DFT results

Task: estimate the BLYP result for MgCdB4 [Pmmm] (remark: doubtful: it includes the strain energy of another functional's geometry).
Answer: excess enthalpy over a mechanical mixture of P6/mmm MgB2 and P6/mmm CdB2 25.53 meV atom⁻¹